Calculated properties

## NpCo<sub>2</sub>Al (Fm-3m, no. 225)
r²SCAN results
mean atomic volume: 15.3 Å^3/atom

## Pa2CoSb4 (P-4m2)
r2SCAN+rVV10 results
mean atomic volume: 23.8 Å^3/atom

## AlVN2 (P63/mmc)
r²SCAN results
magnetization M: 0.00 Bohr magnetons per atom

## CsNa3Th2F12 (P-3)
r²SCAN results
theoretical density: 5.45 g/cm3
decomposition energy ΔE<sub>d</sub> (compound minus competing phases): 6 meV per atom
E<sub>coh</sub>: 5.31 eV/atom